Simulation summary

r2SCAN gives the monoclinic RhNbO4 (001) surface [P2/c, no. 13] (12.8 Å film) a surface energy of 1.6 J m⁻². HSE06 predicts that a neutral vacancy on the Te sublattice (site 4 of 6) in monoclinic SnGe2Te3 [Cm, no. 8] (36-atom cell, from the pure elements) (remark: doubtful: it includes the strain energy of another functional's geometry) has a defect formation enthalpy ΔH_f of 2.6 eV.